Simulation summary

1. Bi$_{17}$ScIn$_{6}$O$_{36}$ (P1): r2SCANh calculated electronic band gap E$_{g}$ with SOC included 3.00 eV, density 8.31 g cm⁻³, decomposition energy ΔE$_{d}$ (compound minus competing phases) 76 meV atom⁻¹
2. Ag$_{7}$CuCd$_{16}$Al$_{8}$S$_{32}$ (I$\bar{4}$2m): r2SCANh calculated electronic band gap E$_{g}$ with SOC included 2.05 eV, density 4.35 g cm⁻³, decomposition energy ΔE$_{d}$ (compound minus competing phases) 4 meV atom⁻¹
3. NaCa$_{8}$SmTi$_{10}$Si$_{10}$O$_{50}$ (P1): HSE06 (remark: 4f levels left out) calculated electronic band gap E$_{g}$ with SOC included 4.69 eV
4. SrO$_{2}$ (Immm): HSE06 calculated electronic band gap E$_{g}$ with SOC included 4.25 eV
5. Ba16PrAg8Sc7O32 (I4/mmm): HSE06 (remark: 4f levels left out) calculated electronic band gap E$_{g}$ with SOC included 3.09 eV
6. Pb15Tm8ZnSb8O48 (P1): r2SCANh (remark: 4f levels left out) calculated electronic band gap E$_{g}$ with SOC included 3.81 eV
7. Cu16InGa15Te16S16 (P1): HSEsol calculated electronic band gap E$_{g}$ with SOC included 1.58 eV, density 5.50 g cm⁻³, decomposition energy ΔE$_{d}$ (compound minus competing phases) 40 meV atom⁻¹
8. Y$_{3}$Cu$_{4}$ScW$_{8}$O$_{32}$ (C2): HSE06 calculated electronic band gap E$_{g}$ with SOC included 2.32 eV, density 7.22 g cm⁻³, decomposition energy ΔE$_{d}$ (compound minus competing phases) 53 meV atom⁻¹
9. MgBe$_{15}$Te$_{8}$S$_{8}$ (C2): r2SCANh calculated electronic band gap E$_{g}$ with SOC included 2.99 eV, density 4.00 g cm⁻³, decomposition energy ΔE$_{d}$ (compound minus competing phases) 95 meV atom⁻¹
10. Au$_{32}$SeS$_{15}$ (P$\bar{4}$3m): B3LYP calculated electronic band gap E$_{g}$ with SOC included 2.87 eV, density 8.96 g cm⁻³, decomposition energy ΔE$_{d}$ (compound minus competing phases) 1 meV atom⁻¹
11. InAl$_{7}$Ge$_{8}$O$_{28}$ (P1): HSE06 calculated electronic band gap E$_{g}$ with SOC included 5.27 eV, density 4.26 g cm⁻³, decomposition energy ΔE$_{d}$ (compound minus competing phases) 28 meV atom⁻¹
12. PrY$_{17}$Ir$_{6}$O$_{36}$ (P1): r2SCANh (remark: 4f levels left out) calculated electronic band gap E$_{g}$ with SOC included 3.30 eV